Calculated properties

According to r2SCAN meta-GGA, NiCrO2 (P21/m) (remark: the magnetic order is undecided) has a net magnetic moment of 0.00 μB/atom. At the r²SCAN+rVV10 level, Rb2CdO2 (Pbcn) shows a shear modulus of 14 GPa and a Young's modulus of 38 GPa. At the r²SCAN+rVV10 level, Be4SeS3 (P-43m) shows a net magnetic moment of 0.00 μB/atom. According to r²SCAN+rVV10, Hf2O3Te (P21/c) has a formation energy of -3.08 eV/atom. At the HSE06 hybrid DFT level, ThGeO4 (I41/amd) shows a calculated least direct gap of 5.99 eV. At the r2SCAN meta-GGA level, the (101) surface plane of chalcopyrite In0.5Ga0.5Sb shows a surface energy of 0.61 J/m2. According to r2SCAN meta-GGA, Ba2Bi2O5 (Pnma) has a shear modulus of 22 GPa and a Young's modulus of 55 GPa. According to r2SCAN meta-GGA, the (010) surface plane of Ru2RhGe3 (P212121) has a surface energy of 1.44 J/m2. According to r2SCAN meta-GGA, WZnB (Cmcm) has a shear modulus of 95 GPa and a Young's modulus of 246 GPa. According to r2SCAN meta-GGA, the (20-21) surface plane of Ga2Nb5N4 (P-6m2) has a surface energy of 2.02 J/m2. At the r²SCAN+rVV10 level, LiBa2ScSi2 (P-4m2) shows a density of 3.81 g/cm³, an energy above competing phases of -4 meV/atom, a cohesive energy of 3.87 eV/atom and a states at Fermi level of 0.04 per eV per atom. According to r2SCAN meta-GGA, the (001) surface of Zr6GeSb (P-4) has a surface energy of 1.65 J/m2.